Ti$_{2}$MnSi$_{3}$ in P6$_{3}$/mmc by r2SCAN meta-GGA → bulk modulus 168 GPa
Na$_{3}$ScPu$_{2}$S$_{6}$ in C2/m by r2SCAN meta-GGA → atomic volume 22.6 Å³ per atom
beta-SbO2 in C2/c by r2SCAN meta-GGA → electron DOS mass m$_{de}$ 1.6 m_e, effective conduction band density of states (300 K) 5.2e+19 per cm³, spacing of the two lowest CBs 1.18 eV, hole eff. mass 1.9 m_e, m$_{dh}$* 3.7 m_e, effective density of states for holes at T = 300 K 1.8e+20 per cm³
Ti$_{5}$TaSn$_{2}$ in I4/mmm by r2SCAN meta-GGA → ε$_{1}$ at 633 nm 8.0, Im(ε) at 633 nm 21
CsCeSe$_{2}$ in P6$_{3}$/mmc by r2SCAN+rVV10 → electron DOS mass m$_{de}$ 11 m_e, effective conduction band density of states (300 K) 9e+20 per cm³, gap to the next-higher conduction band in the same spin channel 0.00 eV, m$_{dh}$* 26 m_e, effective density of states for holes at T = 300 K 3.3e+21 per cm³, ΔE to next VB (same spin) 0.00 eV
C$_{9}$H$_{14}$Br$_{2}$O$_{2}$ in P$\bar{1}$ by r2SCAN+rVV10 → electron band mass 11.00 m_e
Mg$_{3}$Ag$_{4}$Sn$_{2}$ in C2/m by r2SCAN meta-GGA → hyperbolic bandwidth 0.00 eV, ⟨ε$_{2}$^inter⟩ (800–2500 nm) 33
La$_{2}$Ni$_{3}$CuP$_{4}$ in P$\bar{4}$m2 by r2SCAN meta-GGA → average Bader charge of La 1.58 e, average Bader charge of Ni -0.04 e, average Bader charge of Cu 0.15 e, average Bader charge of P -0.79 e
TiHg in P4/mmm by r2SCAN meta-GGA → principal EFG component V$_{zz}$ at the Ti site 2.10 ×10²¹ V/m², titanium electric field gradient (EFG) asymmetry parameter 0.00, modulus of the titanium nuclear quadrupole coupling e²Qq/h 12.6 MHz, highest pure quadrupole resonance frequency of titanium 2.69 MHz
LiRhGeO$_{4}$ in Imma by r2SCAN meta-GGA → average Bader charge of Li 0.91 e, average Bader charge of Rh 1.34 e, average Bader charge of Ge 2.45 e, average Bader charge of O -1.18 e
NiCl$_{6}$F$_{2}$ in C2/m by r2SCAN+U+rVV10 → DOS at E$_{F}$ 0.29 per eV per atom
Ba2Ir4In13 in Cmc21 by r2SCAN meta-GGA → bulk modulus 77 GPa
SrZrNbIr$_{2}$ in I$\bar{4}$m2 by r2SCAN meta-GGA → heat of formation -0.62 eV atom⁻¹
Rb$_{2}$AuH$_{3}$ in C2/c by r2SCAN meta-GGA → heat of formation -0.25 eV atom⁻¹
CaTiIr2Ga in I-4m2 by r2SCAN meta-GGA → calculated band gap E$_{g}$ 0.00 eV
BaCuCo$_{2}$Cl$_{8}$ in P$\bar{1}$ by r2SCAN+U+rVV10 → principal EFG component V$_{zz}$ at the Ba site 5.12 ×10²¹ V/m², barium electric field gradient (EFG) asymmetry parameter 0.83, modulus of the barium nuclear quadrupole coupling e²Qq/h 29.2 MHz, highest pure quadrupole resonance frequency of barium 16.2 MHz, principal EFG component V$_{zz}$ at the Cu site -16.1 ×10²¹ V/m², copper electric field gradient (EFG) asymmetry parameter 0.05